DFT results

DFT-HSE06 predicts that a neutral Ag vacancy in Sr6AgIn (C2/m) (32-atom cell) has a near-Fermi-level density of states (DOS, window half-width ≈ 0.4 eV) of 0.821 states/eV per atom.
DFT-HSE06 predicts that a neutral P vacancy in Sc2Rh5P2 (P4/mmm) (36-atom cell) has a near-Fermi-level density of states (DOS, window half-width ≈ 0.4 eV) of 0.431 states/eV per atom.